Formula & Symmetry & System & Functional & Remark & Result \\
\hline
amorphous MoN with one Mo atom replaced by Sb & - & unweighted average over sites & r2SCAN meta-GGA & not checked against measurements; a learned potential made the glass; some hops differ from the host atom's; only 1 site gave a value; sites were chosen for an easy hop of the host's atom & attractive interaction energy with a neighbouring Mo vacancy (negative if repulsive) 1.28 eV; relative activation energy for vacancy hopping vs Mo (barrier difference less binding) -2.07 eV \\
pristine copper (100) substrate & - & C atom (in CO; bonded to O, and to 4 Cu of the surface) of reacted Mo(CO)6 (split into C5MoO5 (on Cu) and CO (on Cu)), adsorbate coverage of 0.99 per nm² & RPBE ΔSCF on r2SCAN+rVV10 geometries & its lab check passed, but had no case like this; other products may be lower & E$_{B}$(C 1s) (E$_{F}$ = 0, calibrated to one experimental line) 285.34 eV \\
α-cristobalite SiO$_{2}$(101) with a single-silanol surface concentration of 4.9 × 10¹⁴ cm⁻² & - & reaction O-Si(OMe)3* + H2O → O-Si(OH)(OMe)2* + MeOH (co-reactant's ligand exchange; following O-H* + Si(OMe)4 → O-Si(OMe)3* + MeOH; the grafted Si is bonded to one O of the surface), slab area 1.63 nm² per cell & HSE06-D3(BJ)//r2SCAN+rVV10 & not checked against measurements & ΔE$_{ads}$ of the pre-reaction complex (negative when bound) -0.75 eV; energy of reaction ΔE$_{r}$ (reactants and products both separated) 0.17 eV; reaction energy ΔE at the best site sampled, with reactants and products at infinite separation 0.01 eV; ΔE$_{rxn}$ from separated reactants to products still adsorbed on the surface -0.42 eV; ΔE for desorption of the volatile product 0.60 eV \\
single O atom on the Ru(0001) surface bearing 1.9 MeC(NMe)2 per nm² & - & 1.59 nm² cell, Me-amd: N,N'-dimethylacetamidinate & optB88-vdW//rev-vdW-DF2 & the same calculation in rev-vdW-DF2 missed its lab check on clean surfaces; the clean surface's cell may differ in width & adsorption energy relative to that on the clean surface (positive = destabilized) -0.01 eV \\
cubic Ga$_{7}$AlAs$_{8}$ & F$\bar{4}$3m & $\mathrm{Fe_{Al}}$, chemically ordered alloy, elemental reservoirs (Δμ$_{i}$ = 0 for all species) & rev-vdW-DF2 with HSE06 band edges & not checked against measurements & ΔH$_{f}$ (E$_{F}$ = E$_{VBM}$ + E$_{g}$/2) 2.13 eV; preferred defect charge q with the electron chemical potential at mid-gap -1 e \\
defect complex of N_O and H near the interface of amorphous Al$_{2}$O$_{3}$ on amorphous InGaZn$_{4}$O$_{7}$ & - & distance from interface 1 into the amorphous InGaZn$_{4}$O$_{7}$: 2.2 Å & HSE06 hybrid DFT & one site in one model; a metastable level; the glass itself may hold the carrier; the passivant doesn't stay bonded at the defect; includes a wider rearrangement of the stack; an unsure charge correction; its depth differs with its charge; this method missed its lab check & ε(+5/+4) − E$_{VBM}$, a-InGaZn$_{4}$O$_{7}$ 1.88 eV \\
MoOCl$_{4}$ + In(CH$_{3}$)$_{3}$ → MoO(CH$_{3}$)Cl$_{3}$ + In(CH$_{3}$)$_{2}$Cl TS (ligand exchange, gas phase) & - & along the singlet reaction coordinate & ωB97X-D3(BJ) & - & breaking molybdenum–chlorine bond distance 2.44 Å; bond order (Mayer) of the Mo–Cl bond undergoing cleavage 0.79; breaking indium–carbon bond distance 2.25 Å; bond order (Mayer) of the In–C bond undergoing cleavage 0.62; interatomic distance R(Mo-C) of the incipient bond 2.71 Å; BO_Mayer(Mo–C) of the forming bond 0.42 \\
amorphous In-Zn oxide (In:Zn = 1:5) & - & O atom (neighbours Zn at 1.94 Å (which has 4 O), Zn at 1.96 Å (4 O), Zn at 2.00 Å (4 O), In at 2.20 Å (6 O)), defect-free, quenched sample 1, 1 eV broadening, energy scale calibrated to ZnO's measured peak & r2SCAN with half a core hole & such values missed their lab check; a learned potential made the glass & photon energy at which the O K-edge absorption cross section first reaches 0.25 Mb 532.25 eV; normalized first moment of the O K-edge XAS spectrum over 528–548 eV 538.60 eV; O K-edge XANES peak energy (peak 1 of 3) 536.6 eV; absorption peak position E$_{peak}$ at the O K edge (peak 2 of 3) 538.8 eV; O K-edge XANES peak position (peak 3 of 3) 544.0 eV \\
t-phase ZrO$_{2}$ (P42/nmc) with 6.25% Nd (cation-site basis) and 1.56% compensating O vacancies (O-site basis) & - & polar-phase (111) in-plane lattice, ε$_{∥}$ = -2%, this phase in its lowest-energy epitaxial orientation, single quasirandom Zr$_{30}$Nd$_{2}$O$_{63}$ supercell & r2SCAN+rVV10 & - & effective coordination number around Nd 7.9; d$_{mean}$(Nd), bond length 2.390 Å; effective coordination number around Zr 6.7; d$_{mean}$(Zr), bond length 2.147 Å; effective coordination number around O 3.4; d$_{mean}$(O), bond length 2.158 Å \\
an extra Co atom in amorphous Na2Si2O5 & - & charge +1, Fermi level at mid-gap, mean over cells' lowest sites & r2SCAN+rVV10 on r2SCAN geometries & not checked against measurements; a learned potential made the glass & formation energy in the Co-rich limit (bulk Co reference) 1.37 eV; solution energy relative to an isolated Co atom -3.52 eV \\
bilayer of GaSe-type GaInS2 (S-In-Ga-S from the bottom) on GaSe in AbbA AccA stacking & - & stacking notation starts at the bottom, capitals mark anions, common in-plane lattice imposed on the layers & HSE06-D3(BJ) on r2SCAN+rVV10 geometries & not checked against measurements & change in electrostatic potential from the bottom vacuum to the top vacuum 376.6 mV \\
beta-gallium oxide & - & $\mathrm{Mo_{Ga}}$, net charge 0, electron spin 3/2, host Ga site with 6 bonds to O averaging 2.00 Å, symmetry close to Cs & DD-PBE0 on HSE06 geometries & - & total spin-up minus spin-down population of the Ga atoms 0.06 electrons; total spin-up minus spin-down population of the Mo atoms 2.46 electrons; total spin-up minus spin-down population of the O atoms 0.48 electrons \\
amorphous 3:1:2 indium-gallium-zinc oxide & - & O atom (neighbours Ga at 1.83 Å (which has 4 O), In at 2.06 Å (6 O), In at 2.13 Å (4 O); 3.26 Å from the defect) at an O vacancy with one H 2.7 Å away (charge 0; as H on metal; the missing O was bonded to 1 In, 1 Ga and 2 Zn; the metals nearest to the vacant site are Ga at 1.7 Å, In at 2.0 Å, Zn at 2.8 Å, Zn at 3.0 Å and Zn at 3.0 Å) & LAK on r2SCAN geometries & not checked against measurements; a learned potential made the glass; it may ionize in a larger cell; this form is never the stable one in HSE06 & ¹⁷O isotropic hfcc -41.7 MHz; ¹⁷O hyperfine principal value (smallest in magnitude) -33.9 MHz; intermediate-magnitude principal value of the ¹⁷O hyperfine tensor -34.1 MHz; ¹⁷O HFC tensor principal value of greatest magnitude -57.2 MHz \\
gaseous NbO(NH2)3 & - & name: triamidooxoniobium & binary-encounter-Bethe (BEB) theory on G0W0 levels//ωB97X-D3(BJ) & not checked against measurements; a structure keeps a stray imaginary mode & total EI cross section (10 eV) 0.135 Å²; total EI cross section (12 eV) 0.843 Å²; total EI cross section (15 eV) 2.66 Å²; total EI cross section (20 eV) 5.93 Å²; total EI cross section (30 eV) 10.4 Å²; total EI cross section (50 eV) 14.2 Å² \\
reaction Hf(N(CH3)2)2Cp(NH)* → Hf(N(CH3)2)2(Cp)* + NH* on Hf/N-terminated HfN(100) & - & - & harmonic transition-state theory on RPBE//rev-vdW-DF2 & the barrier may be far too high, as the path may not begin at the reactant's lowest pose; only an estimate, as no saddle converged & base-10 logarithm of the forward reaction rate constant in s⁻¹ at 200 °C -5.5; base-10 logarithm of the forward reaction rate constant in s⁻¹ at 300 °C -2.2; base-10 logarithm of the forward reaction rate constant in s⁻¹ at 400 °C 0.1; log10 of the reverse rate coefficient in s⁻¹ per surface site at 300 °C, for unit coverages of the reacting species 6.3 \\
indium phosphide (InP) & - & $\mathrm{O_{P}}$-$\mathrm{H_{i}}$ pair, charge +2, Cs symmetry, local vibrational mode: the 3rd highest of 5, a bend or wag of H across its bond to O & r2SCAN meta-GGA & the structure may be metastable in r2SCAN & KE(defect H)/KE(mode) 0.94; KE(defect O)/KE(mode) 0.05; tilt of the defect H atom's oscillation direction away from ⟨100⟩ 15 ° \\
wurtzite AlN & P63mc & Zn on Al's site next to interstitial H, charge +1, spin 1/2, about Cs symmetry, nucleus: Al with 4 N at 1.86 to 1.94 Å, 1.94 Å from the atom with the most spin & HSE06 hybrid DFT & the isotropic part lacks core polarization & aluminum-27 A-tensor principal value closest to zero -18.6 MHz; intermediate-magnitude principal component of A(²⁷Al) -22.2 MHz; largest-magnitude principal component of A(²⁷Al) -22.3 MHz \\
α-Al2O3 & R-3c & F on O's site next to a vacancy of O, net spin 1 μB at charge +2 and 0 μB at charge +1 & DD-r2SCAN & the pair isn't bound at some charges & offset ΔQ of the potential energy curve minima for charge states +2 and +1 1.94 amu^½ Å; peak atomic displacement for the +2/+1 charge-state pair 0.22 Å \\
a-In-Ga-O (cation ratio In:Ga = 1:1) & - & In atom (bonded to 6 O; 3.47 Å from the defect) at an O vacancy holding one H (charge -1; as H on metal; the missing O was bonded to 1 In and 2 Ga; nearest metals Ga at 2.0 Å, Ga at 2.2 Å, In at 2.3 Å, In at 2.8 Å and In at 3.5 Å) & LAK on r2SCAN geometries & such values missed their lab check, which had only other elements; a learned potential made the glass; metals trap two of the electrons, and in HSE06 such forms are almost never as stable as charge +1; includes a lasting rearrangement of the glass & ¹¹⁵In quadrupolar coupling constant C_Q -219 MHz \\
amorphous 5:1:3 indium-gallium-zinc oxide & - & O atom (bonded to 3 In and 1 Zn; 3.35 Å from the defect) at an O vacancy (charge +2; the missing O was bonded to 2 In and 2 Zn; nearest metals In at 2.1 Å, Zn at 2.4 Å, In at 2.5 Å, Zn at 2.7 Å and Zn at 2.9 Å) & r2SCAN meta-GGA & such values missed their lab check; a learned potential made the glass; includes a lasting rearrangement of the glass & nuclear quadrupole coupling constant C_Q of ¹⁷O -1.84 MHz; quadrupolar asymmetry 0.79 \\
baddeleyite-type hafnium oxide & - & $\mathrm{Ti_{Hf}}$-$\mathrm{N_{i}}$ pair, μ$_{tot}$(q = +3) = 0 μB, μ$_{tot}$(q = +2) = 1 μB, q = +3 in a metastable atomic configuration & HISS & this method missed its lab check & (+3/+2) defect level above the top of the valence band 1.66 eV; (+3/+2) defect level below the bottom of the conduction band 4.92 eV \\
outward diffusion of N at the Co/Si-terminated CoSi(100) surface & - & 1.3 N atoms/nm², from its most stable site 2.15 to 4.3 Å deep to that up to 2.15 Å deep & RPBE on rescaled rev-vdW-DF2 geometries & not checked against measurements; a lower route may have been missed & overall electronic energy barrier (w/o ZPVE) 0.96 eV \\
bare monoclinic ZrO2(-111) & - & O atom (bonded to H and O, and to Zr of the surface; donating an H bond to O) of intact adsorbed H2O2, coverage 0.75 per nm² & r2SCAN ΔSCF on r2SCAN+rVV10 geometries & its lab check passed, but had no case like this; at best metastable, as a reacted form is lower; less sure, as electrons probably drifted into a level that the hole pulls down & BE(O 1s) relative to E$_{vac}$ of the surface prior to adsorption (single-line experimental calibration) 538.50 eV; O 1s core-level shift with respect to the substrate line 3.35 eV; final-state relaxation term in BE(O 1s) − BE(substrate O 1s) 1.22 eV \\
the gas-phase ligand exchange RhCl(CO)2 + GeH4 → RhH(CO)2 + GeH3Cl & - & - & ωB97M-V//ωB97X-D3(BJ) & not checked against measurements & 298 K enthalpy of the transition structure for elementary step 2 of 2 on the singlet PES relative to infinitely separated reactants -32.6 kJ/mol \\
cubic carbon (C) & Fd$\bar{3}$m & interstitial oxygen atom at a pure-edge Lomer dislocation, Burgers vector 1/2⟨110⟩, line along ⟨110⟩, glide plane (001), core structure: 5/7 ring, one defect per 10.1 Å of line & dielectric-dependent r2SCAN hybrid on r2SCAN geometries & the same calculation in r2SCAN missed its lab check in Si; the crystal between the cell's cores is strongly sheared & defect–dislocation binding energy for q = 0, positive for attraction 7.95 eV \\
wurtzite beryllium oxide & - & $\mathrm{B_{Be}}$, μ$_{tot}$(q = -3) = 0 μB, μ$_{tot}$(q = -4) = 1 μB, q = -3 in a metastable atomic configuration & DD-r2SCAN & the same atoms are lower as another defect; an unsure charge correction; such values missed their lab check & E$_{em}$ for electron capture at q = -3 (vertical, if radiative) 0.24 eV; vertical electron photoionization energy of the defect in charge state -4 3.89 eV; E$_{em}$ for hole capture at q = -4 (vertical, if radiative) 7.82 eV; vertical hole photoionization energy of the defect in charge state -3 11.48 eV \\
cubic yttrium oxide & Ia$\bar{3}$ & vanadium incorporated on the Y sublattice, Y sublattice position coordinated by 6 O atoms, mean separation 2.28 Å, total spin magnetization 2 μB (charge state 0), 3 μB (charge state -1) & DD-r2SCAN & the host also self-traps holes; such values missed their lab check & spectral width of the emission at T = 0 K (h⁺ capture, initial q = -1) 0.64 eV \\
gas-phase abstraction Rh(MeCp)(chd) + O → Rh(cyclo[CH2CHCHCHCHCH])(MeCp) + OH & - & chd: 1,3-cyclohexadiene & transition-state theory with Eckart tunneling on r2SCAN-D4//ωB97X-D3(BJ) & not checked against measurements; in ωB97M-V at 300 °C it's limited by collisions, so only an upper bound; overstated, as the saddle lies below the reactants; the pair may be trapped as a complex & log10 rate constant (cm3 molecule-1 s-1, 100 °C, high-P limit) -9.2; log10 rate constant (cm3 molecule-1 s-1, 200 °C, high-P limit) -9.2; log10 rate constant (cm3 molecule-1 s-1, 300 °C, high-P limit) -9.2; log10 rate constant (cm3 molecule-1 s-1, 400 °C, high-P limit) -9.1 \\
ZnEt2 adsorbed on Ge(100)-(2×1), with one SH and one H on each dimer, and every SH on the same side of the row & - & coverage 0.78 per nm², reacted: split into ZnC2H6S (with SH from the surface, unbound) and C2H5 (on Ge), 1 Zn-C bond opened & RPBE-D3//r2SCAN+rVV10 & not checked against measurements; other products may be lower & reactive adsorption energy from the gas (negative if exothermic) -0.89 eV \\
a Si vacancy near the interface of Al2O3 on 4H-SiC(0001) & - & 4.0 Å into the 4H-SiC from interface 2, the C face, (000-1), of 4H-SiC against Al2O3, at a site bonded to 4 C & HSE06 hybrid DFT & one site in one model; the defect moves or rebonds away from this site & total spin magnetisation in charge state +1 1 μB; shortest C-C distance across the vacancy in charge state +1 1.57 Å; maximum on-site spin moment from Hirshfeld partitioning, on C, charge state +1 0.47 μB \\
amorphous-phase GeSe$_{2}$ & - & reaction Ge-Se + H2S → Ge-SH + H-Se of one molecule with one Ge-Se bond, at a single Ge–Se bond (length 2.38 Å) picked for a low-lying product, the Ge attacked having 4 Se bonded and the Se leaving having 2 Ge, angled 81° to the bond, product structure & r2SCAN+rVV10 & a learned potential made the glass & Bader charge on the attacked Ge atom 1.07 e; leaving Se Bader charge -0.21 e; q$_{Bader}$(S of the molecule) -0.35 e; transferred-H Bader charge -0.01 e \\
(Mg, Hf) co-doped layered hexagonal AlN with 8.33% Mg and 8.33% Hf on the cation sites, layers held flat & - & epitaxially strained to the (0001) plane of the wurtzite phase at 0% biaxial strain, single Al$_{40}$Mg$_{4}$Hf$_{4}$N$_{48}$ SQS & r2SCAN+rVV10 & - & cell volume divided by the number of cation sites 19.47 Å3; axial ratio 1.410; mean in-plane stress (tensile positive) -29.2 GPa \\